r2SCAN predicts that the (112) orthorhombic Cu1 Sn1 Zr1 surface [Pnma, No. 62] has a surface energy of 1.46 J/m².
r2SCAN predicts that the (210) surface of YNi27Si26 [Pm-3m] (no spin) (remark: perhaps lowered by a distortion) has a surface energy of 0.54 J/m².
r2SCAN+rVV10 predicts that the (111) cubic Ge1 Li2 Pd1 surface [F-43m, No. 216] has a surface energy of 0.92 J/m².
r2SCAN gives the (031) triclinic Mg1 N1 Zr6 surface [P-1, No. 2] a surface energy of 1.58 J/m².